compound; symmetry; theory; remark; formation energy [eV/atom]
TaCo2Sr5O10; P1; PBE+U; -; -2.8
MoAl2C2; P-6m2; WC; doubtful: it includes the strain energy of another functional's geometry; 0.2